Calculated properties

Calculations on Y5Sn4 [P63/mcm, no. 193] with DFT-r2SCAN yield a density of 6.14 g/cm³, an energy above competing phases of 70 meV/atom, a cohesive energy of 4.56 eV/atom and a states at Fermi level of 0.55 per eV per atom.
With DFT-r2SCAN, we obtain for Y2Co17 [P63/mmc] a bulk modulus of 152 GPa.
Calculations on tetragonal LaVO4 (ion: H, by: interstitial, directions: 1) with r²SCAN (on a learned potential's structures, which DFT didn't relax again where its forces were small, with any size correction from that potential's own relaxations) (remark: here with no correction for the supercell's size) yield a migration barrier for interstitial H along the easiest path of 0.36 eV.
With r²SCAN+rVV10, we obtain for Pd33Se4 [Amm2, no. 38] (remark: the magnetic order is undecided) a net magnetic moment of 0.2 μB/atom.
Calculations on MgHfN2 [R-3m, no. 166] with DFT-r2SCAN yield a formation energy of -1.7 eV/atom.
Calculations on TaWC2 [P63/mmc, no. 194] with DFT-r2SCAN yield a shear modulus of 170 GPa and a Young's modulus of 440 GPa.
With DFT-r2SCAN, we obtain for ZrAlCN [P3m1, no. 156] a formation energy of -1.1 eV/atom.
Calculations on Sr3Ag2S4 [P63mc, no. 186] with r²SCAN+rVV10 yield a volume of 24 Å³/atom.
With r²SCAN+U, we obtain for Na9Ni5Sn5O19 [P1, no. 1] a bulk modulus of 115 GPa.
With DFT-r2SCAN, we obtain for Mg4Ta3Mo6Ga2C6 [C2/m, no. 12] a density of 8.02 g/cm³, an energy above competing phases of 45 meV/atom, a cohesive energy of 5.77 eV/atom and a states at Fermi level of 0.44 per eV per atom.
With DFT-r2SCAN, we obtain for Hg3ZnTeS3 [R3m, no. 160] a shear modulus of 17 GPa and a Young's modulus of 46 GPa.
Calculations on the Co8Si(301) surface [I4/mmm, no. 139] (slab: large) with DFT-r2SCAN yield an adsorption energy of H2O by r2SCAN of -0.39 eV, an adsorption energy of NH3 by r2SCAN of -0.74 eV and an adsorption energy of H2O less that of NH3 by r2SCAN of 0.35 eV.
With DFT-r2SCAN, we obtain for BaYSc4Te8 [P2/m, no. 10] a shear modulus of 23 GPa and a Young's modulus of 56 GPa.
With r²SCAN with independent particles and HSE06's gap, at 589 nm, we obtain for K2TaNbO6 [P4mm, no. 99] (gap: HSE06, wavelength: 589, thickness: 500) a refractive index at 589 nm, if that lies below the direct gap of 2.20 and a birefringence at 589 nm, if that lies below the direct gap of 0.085.
With DFT-r2SCAN, we obtain for MgGa2GeN4 [I-42m] a density of 5.25 g/cm³, an energy above competing phases of 23 meV/atom and a cohesive energy of 4.45 eV/atom.
Calculations on InNbO3 [R-3, no. 148] with DFT-r2SCAN yield a bulk modulus of 29 GPa.
Calculations on Tl2Ga2Se3S [C2/c, no. 15] with DFT-r2SCAN yield a density of 6.07 g/cm³, an energy above competing phases of 0 meV/atom and a cohesive energy of 3.26 eV/atom.
With DFT-r2SCAN, we obtain for LaNiInH2 [Amm2] a density of 7.06 g/cm³, an energy above competing phases of 57 meV/atom, a cohesive energy of 3.62 eV/atom and a states at Fermi level of 0.29 per eV per atom.
With DFT-r2SCAN, we obtain for Ti2TcFe [P4/mmm, no. 123] (spin-restricted) a density of 7.52 g/cm³, a cohesive energy of 5.43 eV/atom and a states at Fermi level of 0.665 per eV per atom.
With HSE06+D3, we obtain for TlBi4In6SbS18 [Pm, no. 6] a calculated band gap of 1.5 eV.
With r²SCAN+rVV10, we obtain for La12PtBi6Se5 [C2/m, no. 12] a shear modulus of 30 GPa and a Young's modulus of 77 GPa.
With DFT-r2SCAN, we obtain for Ba4Bi2RhIrO10 [C2, no. 5] a volume of 16 Å³/atom.
Calculations on V_Pd (q = 0) in PdAl2 [Im-3m, no. 229] with DFT-r2SCAN yield a change of the net moment by a vacancy of 0.00 μB.
With r²SCAN+U, we obtain for Ag12Mo4O17 [P-4, no. 81] a net magnetic moment of 0.0 μB/atom.